Simulation summary

CsScO2 [I-42d]; r²SCAN+rVV10; relative total energy ΔE in the α-NaFeO2 structure: 81 meV/atom